Task: estimate the r²SCAN result for an O atom (neighbours Ga at 1.91 Å (which has 5 O), In at 2.11 Å (5 O), In at 2.15 Å (6 O); 2.41 Å from the defect) at an O vacancy (charge 0; the missing O was bonded to 1 In and 3 Ga; nearest metals Ga at 1.8 Å, Ga at 2.3 Å, Ga at 2.3 Å, In at 2.4 Å and Ga at 3.6 Å) in glassy InGaZnO₄ (remark: not checked against measurements; a learned potential made the glass; it may ionize in a larger cell; with the core hole its sign may differ).
Answer: initial-state O 1s binding-energy shift (relative to its element's mean in the defect-free film) -0.24 eV and initial-state O 1s binding-energy shift (relative to the same atom without the defect) 0.38 eV

Q: What does PBEsol give for wurtzite AlN with Mg on 25% of the cation sites and Ta on 12.5% of the cation sites ((0001) film at +1% biaxial strain, one quasi-random Al30Mg12Ta6N48 cell) (remark: not checked against measurements)?
A: The longitudinal sound speed along c at open circuit is 7.42 km/s.

Task: estimate the PBE0-D3(BJ) result for gaseous BH3(NH3).
Answer: dipole moment 5.32 D, HOMO energy -7.80 eV, calculated HOMO-LUMO gap 6.99 eV, zero-point energy 183.9 kJ/mol, standard entropy at 298 K 239 J/(mol K) and harmonic wavenumber of the strongest infrared band 2499 cm-1

Task: estimate the r2SCAN with HSE06 band edges result for the point defect Cd_{C} in C (carbon) (No. 227).
Answer: zero phonon line (hole capture at charge -1) 2.70 eV, relaxation energy (hole capture at charge -1) 0.08 eV, mean phonon energy (hole capture at charge -1) 118 meV, lower bound on the Huang Rhys factor (hole capture at charge -1) 0.7, classical barrier to nonradiative capture (hole capture at charge -1) 20.78 eV and emission width at 300 K (hole capture at charge -1) 0.24 eV

Q: What does optB88-vdW//r2SCAN+rVV10 give for the reaction O-H* + Ru(acac)3 → O-Ru(acac)2* + Hacac (Ru(acac)3 = tris(acetylacetonato)ruthenium) at a full inhibitor layer of (dimethylamino)trimethylsilane (bound by SiMe3(NMe2) + H* → SiC3H9* + C2H7N; 2.8 per nm²) on a-SiO₂ (4.1 OH/nm²) (1.45 nm² cell) (remark: not checked against measurements; crowded by its periodic images; from a constrained structure, not a true saddle; one patch of a glass that a learned potential made; the slab has a lower form)?
A: The activation barrier (from the adsorbed state) is 3.84 eV.

Task: estimate the LDA on r2SCAN+rVV10 geometries result for a free-standing (101) slab of nonpolar orthorhombic (Pbcn) HfO₂ with 12 cation layers (indexed on a 4.9 × 5.7 × 5.2 Å cell, bare) (remark: not checked against measurements).
Answer: surface energy (mean of both faces) 1.78 J/m2, energy relative to the bulk monoclinic (P21/c) phase 563.7 meV per cation, energy of the crystal that it was cut from relative to the bulk monoclinic (P21/c) phase 184.9 meV per cation and magnitude of the difference between its faces' vacuum levels 0.00 eV

Q: What does r²SCAN give for a Ga atom (bonded to 4 O and 1 H; to 5 O without the defect; 1.92 Å from the defect) at an O vacancy holding one H (charge +1; as H on metal; the missing O was bonded to 4 Ga; nearest metals Ga at 1.8 Å, Ga at 2.1 Å, Ga at 2.2 Å, Ga at 2.3 Å and Ga at 3.4 Å) in glassy Ga₂O₃ (remark: not checked against measurements; a learned potential made the glass; without the cell's charged background, about 0.2 eV higher per unit of positive charge; with the core hole its sign may differ)?
A: The initial-state Ga 1s binding-energy shift (relative to its element's mean in the defect-free film) is 0.33 eV and the initial-state Ga 1s binding-energy shift (relative to the same atom without the defect) is 0.41 eV.

Task: estimate the HISS result for the (Ge_{Si} + V_{N}) complex in β-trisilicon tetranitride (No. 176) (on the N site with 3 Si neighbours at a mean 1.74 Å, net spin 1 μB at charge -2 and 0 μB at charge -3, in a metastable form at charge -2) (remark: it has rearranged away from the named sites; such values missed their lab check).
Answer: emission width at 0 K (electron capture at charge -2) 0.56 eV

Task: estimate the optB88-vdW//rev-vdW-DF2 result for the H-transfer step from adsorbed AlHF to the Rh(111) surface, AlHF* → AlF* + H* (remark: the same calculation in rev-vdW-DF2 missed its lab check; a bond is so stretched that an adsorbate may be little more than its pieces).
Answer: activation barrier from the adsorbed reactant 0.03 eV

Q: What does harmonic transition-state theory on optB88-vdW//rev-vdW-DF2 give for the reaction cyclo[C(CH(CH3)2)CH(O)CHC(CH3)CHCH]* → cyclo[C(CH(CH3)2)CH(O)CHC(CH2)CHCH]* + H* on Ru(0001) (remark: the same calculation in rev-vdW-DF2 missed its lab check on barriers)?
A: The log10 of the forward rate constant in s⁻¹ (200 °C) is 11.4, the log10 of the forward rate constant in s⁻¹ (300 °C) is 11.7, the log10 of the forward rate constant in s⁻¹ (400 °C) is 11.9 and the log10 of the backward rate constant in s⁻¹ (300 °C, per site at unit coverages) is 6.1.

Q: What does ωB97M-V//ωB97X-D3(BJ) give for gaseous PdOBr (name: bromooxopalladium) (remark: a ground state's spin is unsure; spin-contaminated)?
A: The change in the cation's energy on relaxing from the neutral's geometry is -0.06 eV.

Q: What does r2SCAN on HSE06 geometries give for the point defect Yᵢ in diamond cubic elemental silicon (charge 0, spin 3/2, about Td symmetry, nucleus: Si with 4 Si at 2.35 Å, 9.73 Å from the atom with the most spin, mean of 12 alike) (remark: the ground state is unsure; probably depends on the cell's size)?
A: The net spin on the atom (in its Voronoi cell) is 0.004 electrons.

Q: What does r2SCAN+rVV10 give for one Pt atom on free-standing monolayer 1H-MoS2 with a vacancy of one Mo and three of its S neighbours (cut from the upper face) (where it lands from above) (remark: this method missed its lab check)?
A: The height above the sheet's mid-plane is 1.43 Å.

Task: estimate the optB88-vdW//rev-vdW-DF2 result for PF₃ on MnP-type RhSi(011), Si-terminated, in the b < a < c axis setting (remark: the same calculation in rev-vdW-DF2 missed its lab check).
Answer: adsorption energy (negative if bound) -1.17 eV and formation energy (against HF(g), PH3(g) and H2(g)) -2.72 eV

Task: estimate the r2SCAN+rVV10 result for a free-standing (101) film of 12 cation layers cut from polar orthorhombic (Pca21) Hf0.5Zr0.5O2 (polar axis c, Hf and Zr in alternate planes, 1×2 cell, with 1 × (O²⁻ added on the positive face and O²⁻ taken off on the negative face) per 74 Å² cell) (remark: not checked against measurements; the k-mesh can miss a band edge).
Answer: electron affinity (from the bulk band edge, polarization's positive face) 2.70 eV and electron affinity (from the bulk band edge, polarization's negative face) 1.74 eV

Task: estimate the r2SCAN on r2SCAN+rVV10 geometries result for a surface Al atom (bonded to 9 Al, and to O of the adsorbate; level with the adsorbate-free surface's top heavy atom; one of 4 alike) beside reacted O2 (split into 2 × O (on Al)) on pristine aluminum (111) substrate (coverage 0.91 per nm²) (remark: other products may be lower).
Answer: Bader charge of Al (ground state) 0.64 e, Bader charge of Al (with the core hole, counting its charge) -0.62 e and range of the initial-state Al 2p3/2 shifts over the like atoms (highest less lowest) 0.10 eV

Q: What does transition-state theory on rev-vdW-DF2//r2SCAN+rVV10 give for MoCl5 adsorbed on a full inhibitor layer of trimethoxy(propyl)silane (bound by Si(nPr)(OMe)3 → SiC5H13O2* + CH2O* + ½ H2; 2.0 per nm²), less one molecule per cell, on clean (110) surface of molybdenum (1.54 nm² cell, gas at 10 Pa) (remark: not checked against measurements; its electronic state is in doubt; with estimated vibrations)?
A: The log10 of the equilibrium fractional coverage by the intact molecule, ignoring reactions (400 °C) is 0.0.